Calculated properties

r2SCAN on r2SCAN+rVV10 geometries run on a free-standing (101) film of 7 cation layers cut from non-polar orthorhombic (Pbcn) Hf0.5Zr0.5O2, indexed on a 4.9 × 5.7 × 5.2 Å cell, Hf and Zr in alternate planes, bare (remark: not checked against measurements) finished: surface formation energy (mean of both faces) = 1.6 J/m^2, excess energy over the monoclinic bulk crystal (space group P21/c) = 695.2 meV per cation, E_rel of the parent crystal (reference: bulk monoclinic P21/c) = 107.4 meV per cation, absolute value of the vacuum-level discontinuity across the film = 0.00 eV
one-shot HSE06 on r2SCAN+rVV10 orbitals and geometries run on T-phase (P42/nmc) ZrO₂ (101) film with 5 layers of metal ions and vacuum on both sides, indexed on a 3.6 × 3.6 × 5.2 Å cell, with 2 H2O taken up on each face per 45 Å² cell (remark: the same calculation in r2SCAN+rVV10 missed its lab check) finished: surface formation energy (mean of both faces, relative to the crystal and free H2O at 0 K) = 0.3 J/m^2, [E(slab + n H₂O) − E(bare slab) − n E(H₂O)]/n = -1.222 eV
PBEsol on r2SCAN+rVV10 geometries run on unsupported (100) nanosheet comprising 6 cationic layers of orthorhombic Pca21-HfO₂, polar axis c, with 1 NH3 taken up on each face per 25 Å² cell (remark: not checked against measurements) finished: surface formation energy (mean of both faces, relative to the crystal and free NH3 at 0 K) = 0.8 J/m^2, energy above the monoclinic bulk (space group P21/c), with NH₃ referenced to the free molecule at 0 K = 277.1 meV per cation, E_rel of the parent crystal (reference: bulk monoclinic P21/c) = 60.0 meV per cation, [E(slab + n NH₃) − E(bare slab) − n E(NH₃)]/n = -1.272 eV
LDA on r2SCAN+rVV10 geometries run on freestanding (001)-oriented rutile TiO₂ (P42/mnm) film 10 cation layers thick, 2×2 cell, with 8 H2O taken up on each face per 84 Å² cell (remark: the same calculation in r2SCAN+rVV10 missed its lab check) finished: surface formation energy (mean of both faces, relative to the crystal and free H2O at 0 K) = -0.8 J/m^2, [E(slab + n H₂O) − E(bare slab) − n E(H₂O)]/n = -1.545 eV
r2SCAN+rVV10//rev-vdW-DF2 run on (112̄1) Ni₂Al₃ surface (P3̄m1), outer planes as cut: Al/Ni/Al/Al at depths of 0.0/0.3/0.7/1.2 Å, axes: 4.0 × 4.0 × 4.9 Å (remark: not checked against measurements) finished: surface formation energy (at mid-range chemical potentials) = 2.2 J/m^2